First-principles data

WFePd₄ in P4/mmm, tetragonal | r2SCAN | stiffness coefficient c11 353 GPa | stiffness coefficient c12 106 GPa | stiffness coefficient c13 152 GPa | stiffness coefficient c33 284 GPa | stiffness coefficient c44 97.4 GPa | stiffness coefficient c66 40.4 GPa
BaNi₂Ge₂ in Pnma, orthorhombic | r2SCAN | stiffness coefficient c11 155 GPa | stiffness coefficient c12 43.3 GPa | stiffness coefficient c13 32.5 GPa | stiffness coefficient c22 78.4 GPa | stiffness coefficient c23 31.4 GPa | stiffness coefficient c33 168 GPa
AgRhSe₄ in P2/m, monoclinic | r2SCAN | stiffness coefficient c44 34.7 GPa | stiffness coefficient c55 23.0 GPa | stiffness coefficient c66 39.4 GPa | stiffness coefficient c15 4.3 GPa | stiffness coefficient c25 -15.4 GPa | stiffness coefficient c35 -5.2 GPa
GdIrGe₂ in Immm, orthorhombic | r2SCAN | stiffness coefficient c44 71.2 GPa | stiffness coefficient c55 40.1 GPa | stiffness coefficient c66 63.5 GPa
InSn₂Te₃ in Immm, orthorhombic | r2SCAN+rVV10 | stiffness coefficient c44 12.5 GPa | stiffness coefficient c55 45.3 GPa | stiffness coefficient c66 12.3 GPa
Ca₃Ga₂Si₄ in C2/m, monoclinic | r2SCAN | stiffness coefficient c44 45.9 GPa | stiffness coefficient c55 38.2 GPa | stiffness coefficient c66 38.2 GPa | stiffness coefficient c15 -28.7 GPa | stiffness coefficient c25 -13.6 GPa | stiffness coefficient c35 -15.6 GPa
Mg₂Pd₉Ag in P4/mmm, tetragonal | r2SCAN | stiffness coefficient c11 180 GPa | stiffness coefficient c12 134 GPa | stiffness coefficient c13 134 GPa | stiffness coefficient c33 181 GPa | stiffness coefficient c44 67.0 GPa | stiffness coefficient c66 65.9 GPa
BaCu2Al in R-3m | r2SCAN | stiffness coefficient c11 126 GPa | stiffness coefficient c12 42.2 GPa | stiffness coefficient c13 17.7 GPa | stiffness coefficient c33 92.5 GPa | stiffness coefficient c44 8.8 GPa | stiffness coefficient c14 -3.5 GPa
C₁₂H₁₂CuN₁₂ in C2/c, monoclinic | r2SCAN+rVV10 | stiffness coefficient c11 37.7 GPa | stiffness coefficient c12 14.3 GPa | stiffness coefficient c13 16.2 GPa | stiffness coefficient c22 19.8 GPa | stiffness coefficient c23 11.5 GPa | stiffness coefficient c33 29.7 GPa
C₆H₁₄AgClN₂O₄ in P2₁/m, monoclinic | r2SCAN+rVV10 | stiffness coefficient c46 1.4 GPa
In₅Ga₇ in P1, triclinic | r2SCAN | stiffness coefficient c11 83.2 GPa | stiffness coefficient c12 38.0 GPa | stiffness coefficient c13 30.7 GPa | stiffness coefficient c22 58.5 GPa | stiffness coefficient c23 36.4 GPa | stiffness coefficient c33 66.7 GPa
Nd₂AlGe₆ in C2/m, monoclinic | r2SCAN | stiffness coefficient c11 126 GPa | stiffness coefficient c12 72.6 GPa | stiffness coefficient c13 42.6 GPa | stiffness coefficient c22 124 GPa | stiffness coefficient c23 38.6 GPa | stiffness coefficient c33 156 GPa